formula	symmetry	system	theory	remark	result
CdSb2I2	R-3m	-	r2SCAN+D4	-	compression modulus 18 GPa
magnesium cobaltite	P4_122, #91	temperature: 300	Boltzmann equation in r2SCAN	-	mean relative phonon linewidth at 300 K (BTE, r2SCAN) 0.59 %; r2SCAN BTE coherent share of κ_lat at 300 K 1.61 %
Zn4MgCa2ON4	P2_1/m, #11	-	r2SCAN with the gap of HSE06, with independent particles	-	extinction coefficient k of the film at 193 nm 1.24; thin-film refractive index (n) at λ = 193 nm 2.36
ZnBiSb	P41212	-	r2SCAN	-	compression modulus 39 GPa
Mg3TeSe2	Cc, #9	-	r2SCAN+rVV10	-	ΔH_f -1.3 eV atom⁻¹
Sc3HfN4	Pm-3m	-	PBEsol	-	modulus of rigidity 183 GPa; E-modulus 436 GPa
Pt2NiTa	I4/mmm, #139	-	r2SCAN	-	mass per unit volume 18.06 g/cm3; decomposition energy ΔE_d (compound minus competing phases) 12 meV atom⁻¹; cohesive energy 6.68 eV atom⁻¹; electronic DOS g(E_F) 0.39 per eV per atom
hafnium carbodiimide	Pnnm, #58	-	HSE06	-	calculated E_g (direct) 3.52 eV
SbTe(221)	Fm-3m, #225	-	r2SCAN+rVV10	-	workfunction 4.4 eV
Sn2Cu3Si3P6	I-43m, #217	-	r2SCAN	-	ΔH_f -0.1 eV atom⁻¹
La4InS3	Pm-3m	-	PBEsol	-	compression modulus 72 GPa
ScCuS2	P3m1, #156	-	r2SCAN	-	ΔH_f -1.5 eV atom⁻¹
Bi8Ni5Th6	I-4, #82	-	r2SCAN	-	mass per unit volume 11.91 g/cm3; decomposition energy ΔE_d (compound minus competing phases) -2 meV atom⁻¹; cohesive energy 4.80 eV atom⁻¹
MgAs2O6	P-31m, #162	-	r2SCAN	-	mass per unit volume 5.01 g/cm3; decomposition energy ΔE_d (compound minus competing phases) -49 meV atom⁻¹; cohesive energy 4.49 eV atom⁻¹
Ga2GeSi5As2	R-3m	temperature: 300, bands: hse06, doping: 20	Boltzmann transport at a constant relaxation time (r2SCAN's bands fitted to HSE06's, with spin-orbit coupling)	-	constant-relaxation-time thermoelectric power for 10²⁰ holes/cm³ at 300 K 66 μV/K; transport effective mass of holes for p = 10²⁰ cm⁻³ at 300 K 0.35 m₀; N_v*K* for holes (p = 10²⁰ cm⁻³, T = 300 K) 1.7; power factor S²σ at optimal hole doping at 300 K for a relaxation time of 10 fs 6.8 μW/(cm K²); maximum p-type power factor along the best axis at 300 K (τ = 10 fs) 15.2 μW/(cm K²); thermoelectric power factor (PF) anisotropy ratio, best/worst axis, with hole doping optimised for the best axis (T = 300 K) 5.7
Sn6SiO8	F-43m	-	r2SCAN	-	compression modulus 43 GPa
NH4Ga4F12	P3m1, #156	-	r2SCAN	-	calculated bandgap 0.0 eV
LaNbVB6	Amm2	-	r2SCAN	-	ΔH_f -0.6 eV atom⁻¹
Zr8B12SeS	P-6m2	-	r2SCAN	-	ΔH_f -1.1 eV atom⁻¹
LiAlGeSi6As2	P3m1	-	r2SCAN	-	compression modulus 64 GPa
AlGaIn2P4	I-42m, #121	-	r2SCAN	-	compression modulus 78 GPa
CsCl-type RuV	-	-	r2SCAN	-	rms group velocity of electrons at the Fermi energy 4.92 10⁵ m/s
OF2	Imm2	-	r2SCAN+rVV10	-	mass per unit volume 2.15 g/cm3; decomposition energy ΔE_d (compound minus competing phases) 91 meV atom⁻¹; cohesive energy 1.52 eV atom⁻¹
perovskite GaHoO3	-	-	r2SCAN	4f moments left out	magnetic moment 0.0 μB/atom